DFT results

According to r²SCAN+rVV10, tetragonal P42/nmc Hf<sub>0.5</sub>Zr<sub>0.5</sub>O<sub>2</sub> with Dy substituting 18.8% of the cation sites and charge-compensating vacancies on 4.69% of the O sites (stress-free, Hf<sub>13</sub>Zr<sub>13</sub>Dy<sub>6</sub>O<sub>61</sub> SQS supercell, one configuration) (remark: the tetragonal cell is distorted, and is tetragonal only on average; nearer to cubic than to tetragonal) has a density (ρ) of 8.355 g/cm³ and an effective frequency of the polar phonons of 253 cm^-1.

According to PBEsol ΔSCF on r²SCAN+rVV10 geometries, an N atom (bonded to 3 Si; accepting an H bond from O) of intact adsorbed trisilylamine on amorphous InGaZnO<sub>4</sub> with a surface OH density of 6.9 nm⁻² (surface coverage 0.86 nm⁻²) (remark: not checked against measurements; one small patch, and a learned potential made the glass; the surface is metastable, as it has a lower form; at best metastable, as a reacted form is lower) has a XPS chemical shift of N 1s vs. N bonded to 3 Si in SiH<sub>3</sub>(NSi<sub>2</sub>H<sub>6</sub>)(g) of -1.73 eV.

According to RPBE//r²SCAN+rVV10, the reaction Br(g) → Br(surface) on initially bare Al(110), after adsorbing 17.8 Br per nm² (0.90 nm² cell) (remark: r2SCAN+rVV10 missed its lab check; a rebuilt layer, which a real surface needn't reach) has a mean differential reaction energy over the range from zero to this coverage of -2.33 eV.

According to r²SCAN+rVV10, P21/c HfO<sub>2</sub> (in-plane cell vectors of the polar phase's (111) plane scaled by +3% biaxial strain, own orientation of lowest energy) has a Q<sub>Bader</sub>(Hf), mean of 2.72 e and a Q<sub>Bader</sub>(O), mean of -1.36 e.

According to harmonic transition-state theory on RPBE//rev-vdW-DF2, *CHNH<sub>2</sub> → *CNH<sub>2</sub> + *H over Ru(0001) has a log₁₀ of the forward rate constant k<sub>f</sub> (s⁻¹) at 200 °C of 12.5, a log₁₀ of the forward rate constant k<sub>f</sub> (s⁻¹) at 300 °C of 12.7, a log₁₀ of the forward rate constant k<sub>f</sub> (s⁻¹) at 400 °C of 12.8 and a log10 of the backward rate constant in site⁻¹ s⁻¹ at 300 °C and unit coverages of 6.7.

At the HSE06 on r²SCAN geometries level, an O atom (bonded to 2 In and 2 Zn; 2.73 Å from the defect) at an O vacancy holding two H (charge +2; as one H on metal and a hydroxyl; the missing O was bonded to 1 In, 1 Ga and 2 Zn; nearest metals In at 2.0 Å, Zn at 2.2 Å, Zn at 2.4 Å, Ga at 2.6 Å and Zn at 3.5 Å) in amorphous indium gallium zinc oxide with an atomic ratio of In:Ga:Zn = 1:1:2 (remark: such values missed their lab check; a learned potential made the glass; includes a lasting rearrangement of the glass) shows a nuclear quadrupole coupling constant C_Q of ¹⁷O of -1.91 MHz.

At the PBE0-D3(BJ)/SMD//B3LYP-D4 with 12 explicit outer waters level, the reaction [FeCl<sub>2</sub>(H<sub>2</sub>O)<sub>4</sub>] ⇌ [FeCl<sub>2</sub>(OH)(H<sub>2</sub>O)]⁻ + 2 H<sub>2</sub>O + H⁺ in aqueous solution (remark: the same calculation in ωB97M-V/SMD missed its lab check; the method's mean absolute error on like measurements is 2.2 log units) shows a −log₁₀ K<sub>a</sub> (T = 25 °C) of 7.7.

According to r²SCAN+rVV10, the band of the antisymmetric C-H stretch of CH3 bonded to Si (6 modes per cell) at the reacting site after the step N-H* + SiMe3(NMe2) → N-SiMe3* + HNMe2 on (2×1)-reconstructed Si(100) surface with each dimer capped by one NH<sub>2</sub> and one H and all NH<sub>2</sub> on the same side of the row (in-plane cell area of 1.2 nm²) (remark: the product may have lower forms) has an intensity-weighted average harmonic wavenumber of 3093 cm^-1, a fundamental frequency in the Morse oscillator model of 2966 cm^-1 and a ν̃_harm with H replaced by ²H of 2287 cm^-1.

According to PBEsol + Kubo-Greenwood, randomly placed interstitial C atoms in Ta (Im-3m) (12.0 per 100 lattice sites, atoms at rest, averaged over directions) (remark: not checked against measurements) has a residual electrical resistivity of 61.5 μΩ-cm and a residual resistivity per unit defect concentration of 5.1 μΩ cm per % of sites.

At the r²SCAN+rVV10//rev-vdW-DF2 level, RuF3 on CsCl-structured RuSi(110), mixed Ru/Si termination (remark: the same calculation in rev-vdW-DF2 missed its lab check on binding energies) shows a harmonic Gibbs free energy of adsorption at 10 Pa and 200 °C of -2.37 eV, a harmonic Gibbs free energy of adsorption at 10 Pa and 300 °C of -2.06 eV and a harmonic Gibbs free energy of adsorption at 10 Pa and 400 °C of -1.75 eV.

At the B2GP-PLYP-D3(BJ)//ωB97X-D3(BJ) level, the gas-phase dissociative ionization e⁻ + In(allyl)2 → In(allyl) + allyl⁺ + 2 e⁻ (remark: not checked against measurements; a structure keeps a stray imaginary mode) shows a thermochemical threshold E<sub>th</sub>(0 K) of 8.24 eV.

According to RPBE//rev-vdW-DF2, the reaction Ni(CH3N(CH3)CHCH(CH3)O)(dmap)* → Ni(dmap)* + CH3N(CH3)CHCH(CH3)O* on Si-terminated NiSi2(111) (dmap: 1-dimethylamino-2-propoxide) (remark: this method puts whole depositions too far uphill) has a Δ<sub>r</sub>E for separately adsorbed species of -1.69 eV.